First-principles data

C3Ge2Si5 (space group P3m1) by DFT (PBEsol) → E_f 0.11 eV atom⁻¹
ordered NiS0.5Se0.5 (space group R-3m) by MACE-MPA-0 (machine-learned potential) → E_f -0.17 eV atom⁻¹
Ta5W3 (space group Cmm2) by PET-OMat-S (machine-learned potential) → E_f -0.03 eV atom⁻¹
Pb3HfTi2O9 (space group Cm) by DFT (PBE) (remark: doubtful: it includes the strain energy of another functional's geometry) → E_f -2.39 eV atom⁻¹
C5Ge2NbSi6 (space group R3m) by DFT (PBEsol) → E_f 0.12 eV atom⁻¹
GaLi2SbZn2 (space group Pm) by r2SCAN+rVV10 (remark: doubtful: it includes the strain energy of another functional's geometry) → E_f -0.28 eV atom⁻¹
ordered GaP0.5As0.5 (space group F-43m) by vdW-DF-cx (remark: doubtful: it includes the strain energy of another functional's geometry) → E_f -0.34 eV atom⁻¹
Al2InN4Sc (space group P-42m) by DFT (PBEsol) → E_f -1.12 eV atom⁻¹